Calculated properties

[LAK on r2SCAN geometries] amorphous ternary oxide containing indium and gallium in a mole ratio of 1 to 1, O atom (bonded to 2 In and 1 Ga; 3.95 Å from the defect) at interstitial H (charge +1; as a hydroxyl; nearest metals Ga at 2.4 Å, In at 2.6 Å, In at 2.6 Å, In at 2.7 Å and In at 2.9 Å) (remark: such values missed their lab check; a learned potential made the glass; the sign means little, as η is near 1): ¹⁷O C_Q = -2.44 MHz
[HSE06] V_O defect in the vicinity of the interface between Al₂O₃ and the In-terminated (001) surface of InP, 5.8 Å into the amorphous Al2O3 from interface 2, the lower cation-terminated (001) face of InP against Al2O3, at a site bonded to 3 Al (remark: one site in one model; a nearby site is lower; a lower state of another sort isn't counted; not converged with the cell's size; a lower structure may be missing; this method missed its lab check): U_eff = E(q+1) + E(q−1) − 2E(q) at q = +1 = 0.07 eV
[LAK on r2SCAN geometries] amorphous In-Ga-Zn oxide (In:Ga:Zn = 1:1:2), O atom (bonded to 2 In and 1 Ga; 2.42 Å from the defect) at interstitial H (charge -1; as a hydroxyl; nearest metals Zn at 2.4 Å, In at 2.6 Å, In at 2.7 Å, Ga at 2.9 Å and Zn at 2.9 Å) (remark: such values missed their lab check; a learned potential made the glass; it may ionize in a larger cell; metals trap two of the electrons, and in HSE06 such forms are almost never as stable as charge +1; includes a lasting rearrangement of the glass): ¹⁷O C_Q = 3.88 MHz
[HSE06//r2SCAN+rVV10] AlN(10-10) passivated by one NH₂ on each outermost Al and one H on each outermost N, with 8.6 HF per nm² adsorbed, removal of one surface atom as AlF3(g), 0.93 nm² cell (remark: not checked against measurements; a rebuilt layer, which a real surface needn't reach; an upper bound): minimum removal energy over the sites sampled, any ligands coming from the surface = 3.83 eV
[RPBE on r2SCAN geometries] NbC (Fm-3m), Cd on Nb's site (remark: not checked against measurements; the ideal crystal is unstable in this method): heat of solution of cadmium (references: bulk Cd and bulk Nb) = 5.44 eV
[B3LYP-D4/C-PCM] first transition state in the aqueous cleavage of the Si-Si bond of Si(OH)3-SiH2CH3 (a cluster model of carbon-doped silicon) by water, 3 further explicit waters, in pure water, associative path; at this point: Si-O forms and 3 H transfers: r(Si–Si_leaving) = 2.456 Å, abs(ν_imag) = 546 cm^-1, bond-forming Si–O distance = 1.792 Å, ∠(forming bond, bond to LG) = 88 degrees
[r2SCAN+rVV10] anatase TiO₂ co-doped with 1 B substituting for Ti and 1 interstitial H per 16 formula units, lowest arrangement found, stress-free, space group P1 (remark: not checked against measurements): smallest unit-cell parameter = 3.768 Å, intermediate unit-cell dimension = 3.780 Å, largest unit cell length = 9.515 Å, V per formula unit = 33.88 Å3, greatest distance of any atom from its ideal site = 1.13 Å
[HSE06] tetragonal P42/nmc Hf₀.₅Zr₀.₅O₂ with Ta substituting 12.5% of the cation sites and N substituting 6.25% of the anion sites, stress-free, one quasi-random Hf14Zr14Ta4O60N4 cell (remark: the same calculation in r2SCAN+rVV10 missed its lab check; the tetragonal cell is distorted, and is tetragonal only on average): mean static dielectric constant at fixed strain = 50.8, smallest principal component of the clamped static dielectric tensor = 19.4, intermediate principal value of the clamped static dielectric tensor = 57.3, largest eigenvalue of the static dielectric tensor at fixed strain = 75.8